{"compound": "CsCuPdF5", "space_group": "Imma", "method": "DFT-r2SCAN", "mean electron mass [m_e]": 12.00}